When the (011) surface of CaSiN2 in P212121 is calculated with r2SCAN, the γ_surf is 1.8 J m⁻².
We ran r2SCAN on the (203) surface plane of Nb5TcNi2B6 in No. 8 (nonmagnetic calculation) and found that its γ_surf is 3.2 J m⁻².
We ran PBEsol on the (112) surface plane of Ni3ZnAlGe5 in No. 71 (nonmagnetic calculation) and found that its γ_surf is 1.0 J m⁻².
We ran r2SCAN on the (0001) surface plane of akimotoite (magnesium metasilicate) and found that its γ_surf is 1.2 J m⁻².
When the (20-25) surface plane of LiAl6Si in No. 166 is calculated with r²SCAN+rVV10, the γ_surf is 0.9 J m⁻².
When the (110) surface of LiAuSb in F-43m is calculated with r2SCAN, the γ_surf is 0.7 J m⁻².
When the (31-1) surface plane of SrLa4Pb2GeBi in No. 12 is calculated with r2SCAN, the γ_surf is 0.8 J m⁻².
When the (151) surface plane of TiAl5 in No. 65 is calculated with r2SCAN, the γ_surf is 1.1 J m⁻².